## Si(111), with one H on each top Si atom, etch step (*Si)GeH2(OH) → *SiH + GeH(OH)(g) (GeH(OH) leaving), 1.15 nm² cell
rev-vdW-DF2//r²SCAN+rVV10 results
remark: r2SCAN+rVV10 missed its lab check on barriers
energy barrier: 1.35 eV
transition-state energy relative to the adsorbed products: 0.43 eV
overall activation energy (maximum energy rise from any state to any later state, desorption included): 1.35 eV

## α-cristobalite SiO2(101) with 4.9 Si-H per nm², reaction SiMe3(NMe2) → SiMe3* + NMe2* (opening one of the surface's Si-O bonds; SiMe3(NMe2) = (dimethylamino)trimethylsilane), 1.63 nm² cell
rev-vdW-DF2//r²SCAN+rVV10 results
remark: r2SCAN+rVV10 missed its lab check on barriers
transition-state energy relative to the adsorbed state: 1.80 eV
saddle-point energy relative to the isolated reactants: 1.41 eV

## amorphous HfO$_{2}$ film surface with an areal OH density of 6.7/nm², reaction [C5H7O2]* + Hf(OtBu)4 → OtBu* + [C5H7O2]Hf(OtBu)3* (Hf(OtBu)4 = tetrakis(tert-butoxo)hafnium) at a full inhibitor layer of acetylacetone (enol) (bound by Hacac + OH* → C5H7O2* + H2O; 3.3 per nm²), 1.19 nm² cell
ωB97M-V//r²SCAN+rVV10 results
remark: not checked against measurements; a higher saddle may lie on the way; an unconfirmed saddle; crowded by its periodic images; one patch of a glass that a learned potential made
transition-state energy relative to the adsorbed state: 3.28 eV

## Si0.5Ge0.5(100)-(2×1), with one H on each dimer atom, reaction SiH3Me → SiH2Me* + H* (opening one of the surface's Si-Ge bonds; SiH3Me = methylsilane), 1.22 nm² cell
optB88-vdW//r²SCAN+rVV10 results
remark: r2SCAN+rVV10 missed its lab check on barriers; one random arrangement of the alloy
transition-state energy relative to the adsorbed state: 1.82 eV
saddle-point energy relative to the isolated reactants: 1.48 eV

## β-phase Si$_{3}$N$_{4}$ (0001) surface functionalized with OH at 6.0 groups/nm² and NH at 6.0 groups/nm², etch step (*N)2(*NH)Si(OH) + H2O(g) → (*N)2Si(OH)2···*NH2 (H2O adding across the Si-N back bond (to *NH), with a neighbouring group of the surface as the proton's relay), 1.50 nm² cell
HSE06-D3(BJ)//r²SCAN+rVV10 results
remark: r2SCAN+rVV10 missed its lab check on barriers; the surface is metastable, as it has a lower form
ΔE‡ relative to the adsorbed reactants: 1.89 eV
ΔE$_{TS}$ vs. isolated reactants: 1.31 eV
energy barrier for the reverse reaction: 0.29 eV

## H-terminated Ge(100)-(2×1) (one H per dimer atom), etch step (*Ge)2(*GeH)GeH + HCl(g) → (*Ge)2GeHCl + *GeH2 (HCl breaking the Ge-Ge dimer bond), 1.28 nm² cell
HSE06-D3(BJ)//r²SCAN+rVV10 with a ωB97M-V cluster correction results
remark: r2SCAN+rVV10 missed its lab check on barriers; a lower path may exist
ΔE‡ relative to the adsorbed reactants: 1.61 eV
ΔE$_{TS}$ vs. isolated reactants: 1.46 eV
energy barrier for the reverse reaction: 2.07 eV
overall energy barrier (largest rise from any state to a later one): 1.61 eV